| compound | method | bond dissociation energy at 298 K (as an enthalpy) [kJ mol⁻¹] |
|---|---|---|
| gas-phase reaction BF3(NH2Me) → BF3 + MeNH2 | CCSD(T)//PBE0-D3(BJ) | 105.9 |